First-principles data

formula & space group & system & method & remark & result \\
\hline
bixbyite scandium oxide & - & Mg–vacancy defect pair (Mg$_{\mathrm{Sc}}$–V$_{\mathrm{Sc}}$), most stable geometry for each charge state & HSE & not checked against measurements & relaxation volume (charge -1, Fermi level at the valence band top) 2.5 Å³; relaxation volume (charge -1, Fermi level at the conduction band bottom) 1.2 Å³ \\
wurtzite ZnO & P63mc & Ag on Zn's site next to a vacancy of Zn, in its lowest form at each charge & DD-r2SCAN & not checked against measurements & relaxation volume (charge 0) 2.8 Å³; slope of the formation energy with tensile biaxial strain in the (001) plane (charge 0) -40 meV/%; slope of the formation energy with tensile strain under uniaxial stress along [100] (charge 0, minimum over orientations) -39 meV/%; slope of the formation energy with tensile strain under uniaxial stress along [100] (charge 0, maximum over orientations) 3 meV/% \\